PBE0-D3(BJ)/SMD//B3LYP-D4 predicts that the aqueous cleavage of the Si-N bond of Si(NH2)3-NH2 (a cluster model of silicon nitride) by acetic acid (3 additional explicit water molecules, 1 M etchant, associative mechanism) (remark: this method missed its lab check; the change with temperature is unreliable; ωB97M-V's Si-N barriers are far below those from measured etch rates) has a log10(k_Eyring/s⁻¹) per bond at 80 °C with 1 mol/L etchant of 8.8.

DFT-r2SCAN gives the asymmetric 45.0° grain boundary (4 -4 1)/(-1 -14 10) (Σ99) in L12 Al3Sc a largest interstitial site radius, center to nearest nucleus of 2.39 Å.

DD-PBE0 on HSE06 geometries gives antisite Al on the N sublattice (AlN) in wurtzite aluminum nitride (charge -1, spin 1/2, about Cs symmetry, nucleus: N with 4 Al at 1.85 to 1.93 Å, 3.33 Å from the atom with the most spin, mean of 2 alike) (remark: the sign means little, as η is near 1) a C_Q(¹⁴N) of -0.51 MHz.

HSE06 ΔSCF on r2SCAN+rVV10 geometries gives an F atom (bonded to Si of the surface; one of 2 alike) of reacted octafluorocyclobutane (split into C4F6 (with no bond to the surface) and 2 × F (on Si)) on bare Si(100), with buckled dimers (p(2×2)) (coverage 0.85 per nm²) (remark: not checked against measurements; other products may be lower) a F 1s CLS vs. C-bonded F in gas-phase C4F8 of -4.44 eV.

transition-state theory on RPBE with PBEsol's prefactor predicts that a single molybdenum adatom on W(110) whose surface layer is a quarter Co (remark: not checked against measurements; the added element's arrangement is assumed; the prefactor is assumed, and may be tenfold off) has an exchange rate per path with a surface atom at 25 °C of 9.5e-17 s⁻¹, an exchange rate per path with a surface atom at 100 °C of 5.1e-11 s⁻¹, an exchange rate per path with a surface atom at 250 °C of 0.00018 s⁻¹ and an exchange rate per path with a surface atom at 400 °C of 0.73 s⁻¹.

r2SCAN+rVV10//rev-vdW-DF2 gives the reaction Ru(tmm)(CO)3* + O* → Ru(tmm)(CO)2* + CO2* on Ru(0001) precovered with 10.1 O per nm² (1.59 nm² cell, tmm: trimethylenemethane) (remark: the same calculation in rev-vdW-DF2 missed its lab check on clean surfaces' barriers; the barrier may be far too high, as the path may not begin at the reactant's lowest pose; the barrier may be too low, as DFT didn't follow the whole path; DFT didn't follow the whole path) an energy barrier measured from the isolated adsorbed reactants of 1.88 eV.

ωB97M-V//ωB97X-D3(BJ) gives the gas-phase dissociation Nb(NtBu)Cl3 → Nb(NtBu)Cl2 + Cl (remark: not checked against measurements) a BDE(0 K) of 4.51 eV.

DFT-HSE06 gives interstitial O in 4H-SiC [P63mc] (4H polytype, charge -1, spin 1/2, about Cs symmetry, nucleus: Si with 1 O at 1.63 Å and 3 C at 1.86 to 1.88 Å, with the most spin) (remark: this charge is never the stable one; probably depends on the cell's size) a spin density integrated over the atom's Voronoi cell of 0.192 electrons, a N_s↑ − N_s↓ in the atom's PAW sphere of 0.013 electrons, a site-projected net spin of p character (PAW sphere) of 0.050 electrons and a d contribution to the site's PAW-sphere spin magnetisation of 0.021 electrons.

PBEsol (partly with r2SCAN force constants) + T-matrix and Boltzmann transport predicts that an interstitial Li atom (Li_i) in diamond (carbon) (1E20 defects/cc, defect charge +1, free-carrier scattering off) (remark: the same calculation in r2SCAN missed its lab check on dopants that give free carriers; from a small supercell, whose images affect the defect strongly) has a κ_ph at T = 200 K of 3030 W m-1 K-1, a κ_ph at T = 400 K of 904 W m-1 K-1 and a κ_ph at T = 600 K of 619 W m-1 K-1.

r2SCAN+rVV10 gives an unsupported 8-cation-layer slab model of the brookite TiO2 (100) surface (Miller indices referred to a 9.2 × 5.4 × 5.1 Å cell, clean surface) (remark: not checked against measurements) a surface energy γ (mean of both faces) of 1.4 J/m^2 and an absolute electrostatic potential energy difference between the vacuum regions on either side of the slab of 0.02 eV.

HSE06 on r2SCAN+rVV10 geometries predicts that antipolar orthorhombic (Pbca) Hf0.5Zr0.5O2 with Sc on 6.25% of the cation sites and F on 3.12% of the anion sites (stress-free, one quasi-random Hf15Zr15Sc2O62F2 cell) (remark: not checked against measurements) has a calculated band gap E_g (counting any defect levels) of 5.7 eV.

DFT-r2SCAN gives an O atom (bonded to 1 In, 2 Ga and 1 Zn; to 1 In, 1 Ga and 1 Zn without the defect; 2.75 Å from the defect) at an O vacancy holding two H (charge +2; as one H on metal and a hydroxyl; the missing O was bonded to 1 In, 1 Ga and 2 Zn; nearest metals Ga at 1.8 Å, Zn at 2.1 Å, In at 2.3 Å, Zn at 2.5 Å and Zn at 3.3 Å) in amorphous InGaZnO4 (cooled at 270 K/ps) (remark: such values missed their lab check; a learned potential made the glass) an electric quadrupole coupling constant C_Q of the O-17 nucleus of 3.19 MHz and a quadrupole asymmetry parameter η of 0.55.

ωB97M-V//r2SCAN+rVV10 predicts that the ligand transfer F* + AlCl(CH3)2 → Cl* + AlF(CH3)2, which hands Cl to a top Al atom (originally bonded to 6 F) on six-coordinate site of α-AlF3(01-12) (cell area 1.92 nm²) (remark: r2SCAN+rVV10 missed its lab check on barriers; a higher saddle may lie on the way; a lower path may exist) has an activation energy E_a, referenced to the adsorbed state of 1.24 eV, a TS energy relative to separated reactants of -0.93 eV, a backward barrier from the adsorbed product state of 1.76 eV and an overall barrier including desorption (largest rise from any state to a later one) of 2.79 eV.

B2GP-PLYP-D3(BJ)//ωB97X-D3(BJ) predicts that gas-phase negative ion formation via e⁻ + FeOBr → FeBr + O⁻ (remark: not checked against measurements; a ground state's spin is unsure) has a 0 K thermochemical threshold energy of 3.29 eV.

HSE06 band edges on the r2SCAN+rVV10 line-up predicts that a tetragonal P4mm BaTiO3(001) slab between two Co-terminated CoAl(001) contacts held at the same potential (16 cation planes thick, ending in TiO2 below and BaO above, CsCl-type CoAl strained to fit the film, abrupt single-domain model, polarized toward the top interface) (remark: this method missed its lab check; carriers spilled into the film in r2SCAN+rVV10, so barriers and fields reflect a pinned band edge, not the interface) has an n-type SBH (polarization away from the interface) of 0.87 eV, an electron Schottky barrier height with polarization pointing toward the interface of 0.18 eV, a hole SBH at the interface on the tail side of the polarization vector of 2.45 eV and a p-type Schottky barrier with polarisation pointing towards the interface of 3.13 eV.

r2SCAN+rVV10 predicts that antiparallel bilayer PtSe2 sliding from AbC AcB to AbC BaC stacking (bottom-up stacking notation, uppercase anions) (remark: not checked against measurements) has a change in the electrostatic potential offset (upper vacuum plateau minus lower) of -161.2 mV, a switchable out-of-plane polarization P_2D (half the absolute change in dipole per area) of 0.714 pC/m, a layer-layer binding energy of 20.21 meV/Å², a potential energy barrier for sliding one layer over the other of 25.08 meV per unit cell, an E_barrier/A for interlayer sliding of 2.130 meV/Å² and an interlayer shear strength of 510 MPa.